Simulation summary

crystal; space group; theory; remark; onset of direct absorption at 1 per μm [eV]; computed onset above band gap [eV]; onset of direct absorption at 10 per μm [eV]; direct absorption at 589 nm [per μm]; efficiency of an ideal solar cell 0.5 μm thick by direct absorption [%]
rhombohedral Pm6UO12; R-3, #148; r2SCAN shifted to the HSE06 gap; 4f levels left out; 4.35; 0.77; 4.96; 0.00; 0.2
RbCoZnH6; P312; r2SCAN shifted to the HSE06 gap; -; 4.10; 0.77; 5.49; 0.00; 0.0